Calculated properties

[DFT (PBEsol)] infinite-layer CuCaO₂: D(E) averaged from about 0.2 eV below to about 0.2 eV above EF = 0.178 states/eV per atom, mean magnitude of the group velocity on the Fermi surface = 6.616 10⁵ m/s
[r2SCAN+rVV10] PtReSe₂Te₂ in P-3m1: D(E) averaged from about 0.2 eV below to about 0.2 eV above EF = 0.388 states/eV per atom, spin polarization near EF = 18.53 %, highest spin magnetic moment among all atomic sites = 1.463 Bohr magnetons
[HSE12] Cr₂Ti₂HfN₅ in R3m: D(E) averaged from about 0.2 eV below to about 0.2 eV above EF = 0.142 states/eV per atom, spin polarization near EF = -13.71 %, highest spin magnetic moment among all atomic sites = 2.611 Bohr magnetons
[vdW-DF-cx] Ta₂Te₃ in C2/m: D(E) averaged from about 0.2 eV below to about 0.2 eV above EF = 0.384 states/eV per atom
[mBEEF] GaInAs₂ in Cmmm, lattice fixed to that of InGaSb₂ (remark: doubtful: a control may not isolate what it is meant to, or may not be quite as described): D(E) averaged from about 0.2 eV below to about 0.2 eV above EF = 0.547 states/eV per atom
[HISS] hafnium(III) nitride (HfN) in P6₃/mmc: D(E) averaged from about 0.2 eV below to about 0.2 eV above EF = 0.190 states/eV per atom
[LAK] NiAs-type titanium monosulphide: D(E) averaged from about 0.2 eV below to about 0.2 eV above EF = 0.644 states/eV per atom, mean magnitude of the group velocity on the Fermi surface = 2.634 10⁵ m/s
[SCAN] Al₅Ni₂Mn in I4/mmm: D(E) averaged from about 0.2 eV below to about 0.2 eV above EF = 0.252 states/eV per atom, spin polarization near EF = -4.05 %, highest spin magnetic moment among all atomic sites = 3.046 Bohr magnetons
[hybrid DFT (HSE06)] Al5PtPd2 in I4/mmm, on the lattice of Al5PtNi2: D(E) averaged from about 0.2 eV below to about 0.2 eV above EF = 0.162 states/eV per atom, G_VRH = 78.51 GPa, polycrystalline Young's modulus (Hill) = 211.2 GPa, elastic stiffness constant C11 = 312.9 GPa, elastic stiffness constant C12 = 181.6 GPa, elastic stiffness constant C13 = 202.6 GPa
[rev-vdW-DF2] Au₄Pt₂Ca in I4/mmm, +2.4% strain applied along the [110] axis: D(E) averaged from about 0.2 eV below to about 0.2 eV above EF = 0.415 states/eV per atom
[AM05] Sn₂InPd₆ in C2/m: D(E) averaged from about 0.2 eV below to about 0.2 eV above EF = 0.354 states/eV per atom
[DFT (PBEsol)] Nb5Ta4Co in P4/mmm: D(E) averaged from about 0.2 eV below to about 0.2 eV above EF = 1.214 states/eV per atom
[SOGGA] AgCu2Sn5 in Cm: D(E) averaged from about 0.2 eV below to about 0.2 eV above EF = 0.403 states/eV per atom
[DFT (PBEsol)] Ga₂CdZnBa in Imm2: D(E) averaged from about 0.2 eV below to about 0.2 eV above EF = 0.414 states/eV per atom, G_VRH = 30.49 GPa, polycrystalline Young's modulus (Hill) = 76.38 GPa, VRH Poisson's ratio = 0.252, polycrystalline longitudinal sound velocity = 3.724 km/s, polycrystalline transverse sound velocity = 2.143 km/s
[hybrid DFT (HSE06)] Ni₂Mo₃Nb₄ in P-3m1, -1.5% strain applied along the [1-100] axis: D(E) averaged from about 0.2 eV below to about 0.2 eV above EF = 0.638 states/eV per atom, E_strain = 2.137 meV/atom, σ_uniaxial (tensile > 0) = -2.993 GPa
[DFT (LDA)] CdInN in P4/nmm: D(E) averaged from about 0.2 eV below to about 0.2 eV above EF = 0.168 states/eV per atom